DFT results

crystal  symmetry  method  lowest optical phonon at the zone centre (negative if imaginary) [cm⁻¹]
Ti5Ga3  Cmmm  PET-OMAD-S (machine-learned potential)  -34.75
LaPd$_{6}$Bi  P4/mmm  PBEsol  74.19
CsRbNa$_{4}$As$_{2}$  Pmm2  MACE-MPA-0 (machine-learned potential)  46.90
YLuZr$_{6}$Cu$_{4}$  I4mm  MACE-MPA-0 (machine-learned potential)  42.45
Ni$_{2}$PdCuIn$_{2}$  P$\bar{6}$m2  HSE06  -65.86
TaTi$_{6}$  I4/mmm  PBEsol  65.57
FePt$_{4}$Ni$_{4}$  I4/mmm  MACE-MPA-0 (machine-learned potential)  86.93
La$_{4}$IrO$_{7}$  C2/m  SevenNet-0 (machine-learned potential)  50.33